{"formula": "V8Hg", "sg": "I4/mmm", "xc": "PET-MAD-S 1.6 (machine-learned potential)", "Voigt–Reuss–Hill shear modulus [GPa]": 45.70, "E_VRH [GPa]": 125.0, "stiffness matrix element C11 [GPa]": 210.8, "stiffness matrix element C12 [GPa]": 121.5, "stiffness matrix element C13 [GPa]": 130.8, "stiffness matrix element C33 [GPa]": 222.9}
{"formula": "VPbGe", "sg": "P3112", "xc": "PET-OMat-S (machine-learned potential)", "Voigt–Reuss–Hill shear modulus [GPa]": 26.46, "E_VRH [GPa]": 67.73, "stiffness matrix element C11 [GPa]": 62.13, "stiffness matrix element C12 [GPa]": 22.65, "stiffness matrix element C13 [GPa]": 62.74, "stiffness matrix element C33 [GPa]": 165.3}
{"formula": "Y4BiS3", "sg": "I4/mmm", "xc": "PET-OMat-S (machine-learned potential)", "Voigt–Reuss–Hill shear modulus [GPa]": 35.51, "E_VRH [GPa]": 92.39, "stiffness matrix element C11 [GPa]": 181.9, "stiffness matrix element C12 [GPa]": 21.69, "stiffness matrix element C13 [GPa]": 24.11, "stiffness matrix element C33 [GPa]": 191.9}
{"formula": "Mg6SnAl", "sg": "P4/mmm", "xc": "SevenNet-l3i5 (machine-learned potential)", "Voigt–Reuss–Hill shear modulus [GPa]": 7.83, "E_VRH [GPa]": 22.12, "stiffness matrix element C11 [GPa]": 57.87, "stiffness matrix element C12 [GPa]": 34.44, "stiffness matrix element C13 [GPa]": 34.36, "stiffness matrix element C33 [GPa]": 56.38}
{"formula": "PtCo8", "sg": "I4/mmm", "xc": "EAM (force field)", "Voigt–Reuss–Hill shear modulus [GPa]": 56.63, "E_VRH [GPa]": 153.8, "stiffness matrix element C11 [GPa]": 282.8, "stiffness matrix element C12 [GPa]": 95.15, "stiffness matrix element C13 [GPa]": 162.0, "stiffness matrix element C33 [GPa]": 215.9}
{"formula": "Ba2Ag4CuGe3", "sg": "P-4m2", "xc": "PET-MAD-S 1.6 (machine-learned potential)", "Voigt–Reuss–Hill shear modulus [GPa]": 19.48, "E_VRH [GPa]": 52.87, "stiffness matrix element C11 [GPa]": 101.7, "stiffness matrix element C12 [GPa]": 29.70, "stiffness matrix element C13 [GPa]": 51.14, "stiffness matrix element C33 [GPa]": 87.72}
{"formula": "CdSnCl6", "sg": "P312", "xc": "PBEsol+D3", "Voigt–Reuss–Hill shear modulus [GPa]": 17.26, "E_VRH [GPa]": 45.68, "stiffness matrix element C11 [GPa]": 64.91, "stiffness matrix element C12 [GPa]": 31.09, "stiffness matrix element C13 [GPa]": 32.29}
{"formula": "W2Al3C5", "sg": "R-3m", "xc": "PET-OMat-S (machine-learned potential)", "Voigt–Reuss–Hill shear modulus [GPa]": 96.93, "E_VRH [GPa]": 255.2, "stiffness matrix element C11 [GPa]": 386.0, "stiffness matrix element C12 [GPa]": 152.0, "stiffness matrix element C13 [GPa]": 153.4, "stiffness matrix element C33 [GPa]": 395.6}
{"formula": "Mn2Fe3Al", "sg": "P4/mmm", "xc": "PET-OMat-S (machine-learned potential)", "Voigt–Reuss–Hill shear modulus [GPa]": 102.1, "E_VRH [GPa]": 262.9, "stiffness matrix element C11 [GPa]": 284.7, "stiffness matrix element C12 [GPa]": 158.4, "stiffness matrix element C13 [GPa]": 169.9, "stiffness matrix element C33 [GPa]": 288.4}
{"formula": "La4Os4AlGa", "sg": "C2", "xc": "PET-OMat-S (machine-learned potential)", "Voigt–Reuss–Hill shear modulus [GPa]": 26.62, "E_VRH [GPa]": 72.74, "VRH Poisson's ratio": 0.366, "longitudinal wave velocity of the polycrystalline aggregate [km s⁻¹]": 3.507, "polycrystalline transverse sound velocity [km s⁻¹]": 1.611, "Debye characteristic temperature from elastic data [K]": 190.3}
{"formula": "BaGeV2O8", "sg": "P-3m1", "xc": "DFT (PBEsol)", "Voigt–Reuss–Hill shear modulus [GPa]": 35.57, "E_VRH [GPa]": 92.86, "stiffness matrix element C11 [GPa]": 163.2, "stiffness matrix element C12 [GPa]": 81.38, "stiffness matrix element C13 [GPa]": 40.68}
{"formula": "CaRh3Ge2", "sg": "P6/mmm", "xc": "PET-MAD-S 1.6 (machine-learned potential)", "Voigt–Reuss–Hill shear modulus [GPa]": 82.99, "E_VRH [GPa]": 208.8, "stiffness matrix element C11 [GPa]": 229.9, "stiffness matrix element C12 [GPa]": 62.90, "stiffness matrix element C13 [GPa]": 106.6, "stiffness matrix element C33 [GPa]": 318.8}